DFT results

According to hybrid DFT (HSE06), Sr2CdBiSb in Cmc21 has an average bond length from Bi to its 2 closest atoms of 2.943 angstrom. According to hybrid DFT (HSE06), BiAg4Li2Rb6Sb3 in Cm, No. 8 has an average bond length from Bi to its 2 closest atoms of 2.774 angstrom and an average bond length from Sb to its 2 closest atoms of 2.711 angstrom.